[r2SCAN] hexagonal MnTaB4 [P6/mmm, hexagonal]: interband ε2 (3 eV) = 12, interband ε2 (5 eV) = 9.0
[r2SCAN+rVV10] monoclinic WNb2Te6 [C2/m, monoclinic]: states at Fermi level with spin-orbit coupling = 0.30 per eV per atom
[r2SCAN] Mn2GaC [R-3m]: volume = 11.3 Å³/atom
[r2SCAN] tetragonal GaMg3Sr4 [P4/mmm, tetragonal]: interband ε2 (0.5 eV) = 77, interband ε2 (0.75 eV) = 28, interband ε2 (1 eV) = 14, interband ε2 (1.25 eV) = 13, interband ε2 (1.5 eV) = 11, interband ε2 (2 eV) = 12
[r2SCAN] monoclinic Pd2As2O7 [C2/m, monoclinic]: r2SCAN gap without the coupling = 1.04 eV
[r2SCAN] hexagonal AgMgDy [P-62m, hexagonal] (remark: metallic, and in good metals electrons carry most of the heat): bulk over shear modulus = 3.32, longitudinal sound speed = 3.55 km/s, transverse sound speed = 1.64 km/s, mean sound speed = 1.85 km/s, Debye temperature = 193 K, minimum lattice thermal conductivity = 0.47 W/(m K)
[r2SCAN] trigonal VTlTeO6 [P312, trigonal]: bulk modulus = 59 GPa
[r2SCAN] tetragonal MoTa4As4 [I4/m, tetragonal]: resistivity times mean free path along worst axis = 33.5 ×10⁻¹⁶ Ω m²
[r2SCAN] SrY2Ag2Al7 [R-3m]: elastic constant (C11) = 158 GPa, elastic constant (C12) = 37.8 GPa, elastic constant (C13) = 46.2 GPa, elastic constant (C33) = 161 GPa, elastic constant (C44) = 57.2 GPa, elastic constant (C14) = -3.0 GPa
[r2SCAN+rVV10] triclinic C10H12N2O8S2 [P-1, triclinic]: electron density of states mass = 9.8 m_e, effective density of conduction states at 300 K = 7.7e+20 per cm³, distance to the next conduction band = 0.24 eV, hole density of states mass = 21 m_e, effective density of valence states at 300 K = 2.4e+21 per cm³, distance to the next valence band = 0.09 eV
[r2SCAN+rVV10] triclinic C5H8N12O5 [P-1, triclinic]: electrons per atom (filled shells, C 2p) = 2.2, band centre from the valence band top (filled shells, C 2p) = -6.05 eV, electrons per atom (filled shells, H 1s) = 0.5, band centre from the valence band top (filled shells, H 1s) = -7.39 eV, electrons per atom (filled shells, O 2p) = 4.2, band centre from the valence band top (filled shells, O 2p) = -4.01 eV
[r2SCAN] hexagonal Ir6LaGe4 [P-6m2, hexagonal], 193Ir Mössbauer effect: mean isomer shift against Ir metal = -1.06 mm/s
[r2SCAN+rVV10] tetragonal indium(III) selenide [I41md, tetragonal]: electron density of states mass = 0.23 m_e, effective density of conduction states at 300 K = 2.7e+18 per cm³, distance to the next conduction band = 0.83 eV, hole mass = 1.1 m_e, hole density of states mass = 2.0 m_e, effective density of valence states at 300 K = 7.4e+19 per cm³
[r2SCAN+rVV10] monoclinic C13H18BrClO3 [P21, monoclinic]: nearest neighbours (C–H) = 1.08 Å, nearest neighbours (C–O) = 1.21 Å, nearest neighbours (C–C) = 1.34 Å, nearest neighbours (C–Cl) = 1.84 Å, nearest neighbours (C–Br) = 1.99 Å
[r2SCAN+rVV10] orthorhombic SrTeS3 [Pna21, orthorhombic]: electrons per atom (filled shells, Te 5s) = 1.8, band centre from the valence band top (filled shells, Te 5s) = -11.79 eV, electrons per atom (filled shells, Te 5p) = 3.1, electrons per atom (filled shells, S 3p) = 4.9, band centre from the valence band top (filled shells, S 3p) = -2.18 eV
[r2SCAN] rhombohedral AgPd2Sc4 [R-3m, rhombohedral]: unscreened plasma energy of free electrons = 3.50 eV, least unscreened plasma energy over polarisations = 3.41 eV, lowest plasmon = 11.10 eV, plasmonic quality −ε1/ε2 at 633 nm = 0.37, sunlight absorbed by an opaque piece = 43 %, daylight through a 10 nm film = 47 %